With HSE06, we obtain for Ag₄HfZn₅ in P4/mmm (remark: doubtful: it includes the strain energy of another functional's geometry) a formation energy of -0.1 eV per atom.
Calculations on Bi-site Al in anti-ThCr2Si2-type BiLa₂O₂ (1 of 5 replaced) with HSE06 yield a density of states within about 0.4 eV of the Fermi level of 0.277 states/eV per atom.
With HSE06, we obtain for Pt-site Pd (next to 12 Pt) in Pt₇Sn in Fm3̄m (1 of 28 replaced) a density of states within about 0.4 eV of the Fermi level of 0.761 states/eV per atom.
With PET-OMAD-S (machine-learned potential), we obtain for Li4CuNBr2 in Immm (remark: without LO-TO splitting) a highest zone-center phonon frequency of 778 cm⁻¹.